Calculated properties

half-Heusler MgPtSb (F-43m), -0.5% biaxial strain in the (110) plane by r2SCAN-L → calculated bandgap energy 0.00 eV
InZn2 (R-3m, no. 166) by r²SCAN (remark: doubtful: two programs disagree under PBEsol) → nearest-neighbor distance averaged over all atoms 2.699 angstrom
Li2Be2PAs (P4mm) by HSE → calculated direct gap Eg,dir 2.113 eV
Pb3GeO8 (P-4m2, no. 115) by r²SCAN → density 7.796 g cm⁻³, nearest-neighbor distance averaged over all atoms 2.039 angstrom, lattice parameter a 4.078 angstrom, unit cell dimension c 10.53 angstrom, Pb-site bond length averaged over the 6 nearest neighbours 2.154 angstrom